Simulation summary

[harmonic transition-state theory on rev-vdW-DF2] decomposition of SiIN(CH₃)₂* into SiN(CH₃)₂* and I* over Si/Ti-terminated TiSi₂(131) in the C54 phase (lattice constants ordered a < b < c) (remark: this method missed its lab check on barriers): log10 of the reverse rate coefficient in s⁻¹ per surface site at 300 °C, for unit coverages of the reacting species = 5.9
[harmonic transition-state theory on r2SCAN+rVV10//rev-vdW-DF2] the reaction RhH(CO)4* → Rh(CO)4* + H* on Rh(111) (remark: the same calculation in rev-vdW-DF2 missed its lab check on barriers; a ligand is bound by another atom than usual; it probably has a faster way to split; the slab's lower magnetic state isn't used): log10 of the reverse rate coefficient in s⁻¹ per surface site at 300 °C, for unit coverages of the reacting species = 5.4